formula  symmetry  case  method  calculated band gap [eV]
GeSi3O8  C2  +3% biaxial strain in the (001) plane  PBE+D3(BJ)  4.3
Sr₂MnFeO₆  No. 123  under +1.5% shear between [110] and [001]  r2SCAN+rVV10  0.0